Simulation summary

At the r2SCAN+rVV10 level, Cl5 Fr2 O1 Ta1 (space group No. 107) shows a V_zz at the Fr nucleus of -10.5 ×10²¹ V/m², an EFG asymmetry parameter η at the Fr site of 0.93, a V_zz at the Ta nucleus of -33.8 ×10²¹ V/m², an EFG asymmetry parameter η at the Ta site of 0.00, a magnitude of the Ta quadrupole coupling constant of 2595 MHz and a highest zero-field quadrupole resonance frequency of the Ta nuclei of 556 MHz.
At the r²SCAN level, SrCa2Ag2 (space group I4/mmm) shows a volume of 32 A^3/atom.
At the r2SCAN+U level, Mg6MnVO8 (space group P4/mmm) shows a bulk modulus B of 168 GPa.
At the r²SCAN level, Au3 La1 Pd2 (space group No. 44) shows a ΔH_f of -0.7 eV atom⁻¹.
At the r²SCAN level, Ga3 Pt1 Sr1 (space group No. 107) shows a bulk modulus B of 78 GPa.
According to r²SCAN, Am6 Np1 O12 (space group No. 148) has an electron density-of-states effective mass of 2.1 m_0, an effective density of states for electrons at T = 300 K of 7.5e+19 cm^-3, a separation between the lowest conduction band and the next one of the same spin of 0.09 eV, an E_CBM(opposite spin) − E_CBM of 0.82 eV, a m_h* of 5.7 m_0 and a DOS effective mass m*_DOS (holes) of 7.9 m_0.
According to r²SCAN, Ag1 Ga1 O4 Pt1 (space group No. 74) has a b-axis hole effective mass of 2.2 m_0, a m*_h,a of 2.6 m_0 and an effective hole mass along the crystallographic c axis of 4.1 m_0.
According to r²SCAN, Al2 Ni1 Zr1 (space group No. 62) has a Zr-4d N(E_F) per eV per Zr atom of 0.60, a Ni-3d N(E_F) per eV per Ni atom of 0.26 and an Al-3p N(E_F) per eV per Al atom of 0.13.
At the r2SCAN+U level, SrCr2O4 (space group Pmmn) shows an elastic tensor component C11 of 245 GPa, an elastic tensor component C12 of 60.6 GPa, an elastic tensor component C13 of 86.7 GPa, an elastic tensor component C22 of 270 GPa, an elastic tensor component C23 of 67.4 GPa and an elastic tensor component C33 of 267 GPa.
At the r2SCAN+U level, tetragonal perovskite BiCoO3 shows a mean Bader atomic volume of bismuth of 18.8 Å^3, a mean Bader atomic volume of cobalt of 8.8 Å^3 and a mean Bader atomic volume of oxygen of 12.8 Å^3.
At the r²SCAN level, Mg1 Na2 O12 Si5 (space group No. 13) shows a m_e* of 0.45 m_0.
At the r2SCAN+rVV10 level, Cl8 K2 Pb1 (space group No. 12) shows an avg. Bader charge (K) of 0.88 e, an avg. Bader charge (Pb) of 1.78 e and an avg. Bader charge (Cl) of -0.44 e.
At the r2SCAN+rVV10 level, F6 Hg3 O2 Pu1 (space group No. 65) shows a b-axis hole effective mass of 1.9 m_0, a m*_h,a of 2.1 m_0 and an effective hole mass along the crystallographic c axis of 12 m_0.
At the r2SCAN+U level, Cr1 Fe3 Mn2 O24 P6 (space group No. 1) shows a m_e* of 10.00 m_0.
At the r²SCAN level, Au1 Rh1 Zr6 (space group No. 200) shows a Zr-4d N(E_F) per eV per Zr atom of 1.34, a Rh-4d N(E_F) per eV per Rh atom of 0.52 and an Au-5d N(E_F) per eV per Au atom of 0.12.
According to r2SCAN+rVV10, Cl6 Cs1 Rb2 Y1 (space group No. 14) has a ΔE(VB1–VB2) of 0.00 eV.
According to r²SCAN, Ba6 Pt1 Rh1 Sr2 (space group No. 225) has a number of 5p electrons per barium atom in filled states of 6.0, an occupied Ba 5p band center relative to the Fermi level of -14.09 eV, a number of 4d electrons per rhodium atom in filled states of 9.1, an occupied Rh 4d band center relative to the Fermi level of -1.57 eV, a number of 5d electrons per platinum atom in filled states of 9.5 and an occupied Pt 5d band center relative to the Fermi level of -2.73 eV.
According to r2SCAN+U, Sr2VF7 (space group P21/c) has a ΔH_f of -3.9 eV atom⁻¹.
At the r2SCAN shifted to the HSE06 gap level, Ac1 H1 O5 Pu1 (space group No. 15) shows a theoretical optical absorption onset relative to E_g of 0.14 eV, a photon energy at which the direct absorption coefficient reaches 10 μm⁻¹ of 2.89 eV, a direct absorption coefficient at 589 nm of 0.00 per μm and a η_max of an ideal 0.5 μm thick solar cell (direct transitions only) of 6.9 %.
According to r²SCAN, Mg1 Rh1 Ru1 Ti1 (space group No. 216) has a plasma frequency ω_p of 5.64 eV, a root-mean-square Fermi velocity of 5.32 ×10⁵ m/s and a ρ·λ of 8.83 ×10⁻¹⁶ Ω m².
At the r2SCAN+U+rVV10 level, FeC4O4Br2 (space group C2) shows a number of 3d electrons per iron atom in filled states of 6.8, a centroid of the occupied Fe 3d PDOS (E_VBM = 0) of -2.69 eV, a number of 2p electrons per carbon atom in filled states of 2.1, a centroid of the occupied C 2p PDOS (E_VBM = 0) of -6.23 eV, a number of 2p electrons per oxygen atom in filled states of 4.3 and a centroid of the occupied O 2p PDOS (E_VBM = 0) of -6.54 eV.
At the r2SCAN shifted to the HSE06 gap level, Co1 H8 Na5 (space group No. 65) shows a long-wavelength index of refraction of 1.61, a clamped-ion dielectric permittivity ε(∞) of 2.58, a n(589 nm) of 1.64, a Δn (long-wavelength limit) of 0.018, a Δn at 589 nm of 0.021 and an Abbe no. of 28.
According to r²SCAN, Ga1 Hf2 Rh3 (space group No. 164) has a Hf-5d N(E_F) per eV per Hf atom of 0.51, a Rh-4d N(E_F) per eV per Rh atom of 0.89, a Ga-4s N(E_F) per eV per Ga atom of 0.047 and a Ga-4p N(E_F) per eV per Ga atom of 0.48.
According to r²SCAN, Mg1 O6 Sr2 W1 (space group No. 14) has an electron density-of-states effective mass of 2.6 m_0, an effective density of states for electrons at T = 300 K of 1.1e+20 cm^-3, an energy separation to the next conduction band of 0.00 eV, a m_h* of 2.5 m_0, a DOS effective mass m*_DOS (holes) of 6.9 m_0 and an effective valence band density of states (300 K) of 4.5e+20 cm^-3.
At the HSE level, Co1 O7 P2 Sr1 (space group No. 14) shows a theoretical bandgap of 5.0 eV.
At the r²SCAN level, Au1 Ga1 S2 (space group No. 43) shows a volume of 22 A^3/atom.
At the r²SCAN level, Ba2MgAg3Al4 (space group P-4m2) shows a hyperbolic window width of 0.00 eV and a mean ε2 over 800–2500 nm (interband only, no Drude term) of 32.
At the r²SCAN level, Ga1 Mg2 Ni2 (space group No. 15) shows a mean Bader atomic volume of magnesium of 6.2 Å^3, a mean Bader atomic volume of nickel of 21.4 Å^3 and a mean Bader atomic volume of gallium of 20.1 Å^3.
At the r²SCAN level, Au3 Ca2 Ga4 In1 (space group No. 115) shows a shear elastic modulus of 24.1 GPa, a Young's modulus of elasticity of 65.5 GPa, a Poisson's coefficient ν of 0.36, a crystal density of 8.52 g/cc, a hydrostatic bulk modulus of 77.6 GPa and an elastic anisotropy index Aᵁ of 0.19.
According to r²SCAN, RbBS3 (space group P21/c) has a ratio of bulk to shear moduli (K/G) of 1.72, a longitudinal sound velocity v_L of 3.52 km s⁻¹, a transverse speed of sound of 2.02 km s⁻¹, an average sound velocity of 2.24 km s⁻¹, a Θ_D of 231 K and a κ_L,min of 0.51 W/(m·K).
According to r²SCAN, Ca2 Cu1 Ga4 Ni3 (space group No. 115) has a magnitude of the Cu quadrupole coupling constant of 24.5 MHz and a highest zero-field quadrupole resonance frequency of the Cu nuclei of 12.2 MHz.
According to r²SCAN, C1 Ni2 V4 (space group No. 227) has a V-3d N(E_F) per eV per V atom of 0.32, a Ni-3d N(E_F) per eV per Ni atom of 0.16 and a C-2p N(E_F) per eV per C atom of 0.020.